Simulation summary

hafnium titanate in P-42_1m, (001)-plane biaxial strain: -1.6% by MS2 → strain energy per atom 7.684 meV atom⁻¹, ⟨σ∥⟩ (tension positive) -6.679 GPa
FeCo2Al4 in I4/mmm by MACE-MPA-0 (machine-learned potential) → cell volume per atom 13.0 Å3/atom
GeMg2Te4 in I-42m, constrained to the Mg2SiTe4 lattice by PBEsol → elastic stiffness c33 22.62 GPa, elastic stiffness c44 13.97 GPa, Poisson's ratio (Hill) 0.353, vL (polycrystal) 2.711 km s⁻¹, transverse sound velocity vt of the polycrystalline aggregate 1.292 km s⁻¹, Debye temperature from elastic constants 134.2 K
La3Cu2Zn4 in C2/m, +2.4% shear strain between [100] and [010] by r2SCAN → electronic density of states near the Fermi level (within about 0.2 eV) 0.800 states/eV per atom, strain energy per atom 0.696 meV atom⁻¹, shear stress 0.419 GPa
Al3Cu3Ru in R3m, -1% uniaxial strain parallel to [11-20] by HSE06 → cell volume per atom 13.7 Å3/atom
Rb4AuI2Cl in Imma by PBEsol → harmonic average of the effective mass of holes over crystal directions 3.235 m_e, E − E(P2/m ordering) 4.077 meV atom⁻¹
Co5Cu2 in Immm by r2SCAN → cell volume per atom 11.0 Å3/atom
Cs4TaV3N8 in P-4m2 by HSE06 → theoretical band-gap energy 1.54 eV
NiS3Y in Pnma by PBEsol → lattice constant a 6.860 Å, lattice constant b 8.888 Å, lattice parameter c 5.513 Å, mass per unit volume 4.817 g/cm³, ⟨dNN⟩ 2.384 Å, shortest center-to-vertex distance in the Ni coordination polyhedron 2.298 Å
C14H8Se2 in P2_1/c, +2% (100) biaxial strain, out-of-plane dimension fixed by GW (G0W0@r2SCAN) → theoretical band-gap energy 4.26 eV
AgMnSe4Ti in Imma by HSE06 → theoretical band-gap energy 0.00 eV
AlClS in R3m, +1.6% strain along the [11-20] axis, no transverse cell relaxation by DD-r2SCANH → theoretical band-gap energy 6.01 eV
As2CaCu2Sr in P-3m1, -1.5% uniaxial strain parallel to [0001] by PBEsol → theoretical band-gap energy 0.00 eV
AsP3Rh4Ti4 in P-43m by HSE06 → formation energy per atom -1.21 eV atom⁻¹
Pb2SSe5Zn4 in Cm by r2SCAN → formation energy per atom -0.70 eV atom⁻¹
O8W3Zr in Cm by PBEsol → electronic density of states near the Fermi level (within about 0.4 eV) 0.336 states/eV per atom